formula & space group & system & theory & result \\
\hline
NiP & Pnma & on the lattice of RuP & r²SCAN & electronic DOS in a window of about ±0.4 eV centered on the Fermi energy 0.531 states/eV per atom \\
MgBeZn$_{2}$S$_{4}$ & I-42m & - & r²SCAN & enthalpy of formation -1.19 eV atom⁻¹ \\